Calculated properties

Compound & Case & Theory & H-B MBO (additional reactant–reactant bond) & q_Hirshfeld (first reactant fragment) [e] \\
\hline
pre-reaction complex of the gas-phase ligand exchange TaH3I2 + BH3 → TaH4I + BH2I & S = 0 & ωB97X-D3(BJ) & 0.63 & 0.03 \\
the reactant complex of the gas-phase ligand exchange HfH3I + BH3 → HfH4 + BH2I & singlet & ωB97X-D3(BJ) & 0.67 & 0.13 \\